Sc2GeSiO7 in Cm by DFT (PBEsol) (remark: doubtful) => hole eff. mass (directional harmonic avg.) 2.898 m_0
Al4In2P2As3Sb in #8 by DFT (PBE) => hole eff. mass (directional harmonic avg.) 0.199 m_0
Ca2Sn2SiGeO10 in #5 by DFT (PBEsol) (remark: doubtful) => hole eff. mass (directional harmonic avg.) 2.523 m_0
Rb2KNaS6 in Cm by DFT (PBEsol) => hole eff. mass (directional harmonic avg.) 2.480 m_0, isotropic shear modulus μ (Hill approximation) 9.39 GPa, Young's modulus E in the Hill approximation 24.23 GPa, Γ-point frequency of the computational cell's topmost phonon branch 460.6 cm⁻¹, ν (Hill average) 0.290, polycrystalline longitudinal elastic wave velocity vl 3.438 km s⁻¹
TiGeSi2N4O2 in P1 by r2SCAN meta-GGA (remark: doubtful) => hole eff. mass (directional harmonic avg.) 1.764 m_0
MgCd4Se3Te2 in #160 by DFT (PBEsol) (remark: doubtful: the gap is so narrow that the bands may be inverted) => hole eff. mass (directional harmonic avg.) 0.175 m_0
WMo3Se3S3Te2 in #6 by PBE+D3(BJ) => hole eff. mass (directional harmonic avg.) 3.167 m_0, enthalpy of mixing ΔH_mix from the Pm end members WMo3Se6Te2 and WMo3S6Te2 -2.018 meV/atom
sodium tetrachlorobismuthate in #12 by DFT (PBEsol) (remark: doubtful) => hole eff. mass (directional harmonic avg.) 2.133 m_0